Ni substituting for Cu in Sr2Cu [I4/mcm] (1 in 8) was studied in r2SCAN+rVV10, where its DOS within ~0.4 eV of EF equals 0.752 states/eV per atom.
The (10-11) surface plane of Ta6Ru7 [#166] (13.1 Å thin film) was studied in HISS, where its DOS within ~0.2 eV of EF equals 0.594 states/eV per atom.
Ti2Pt2Se7Te [#6] was studied in r²SCAN, where its DOS within ~0.4 eV of EF equals 0.338 states/eV per atom.
Within HSE, Mg4Al2Ta2SeN7 [#1] (dopants far apart) is found to have a calculated maximum gap around the Fermi energy of 2.741 eV and a calculated energy separation between the highest filled and lowest empty states of 1.085 eV.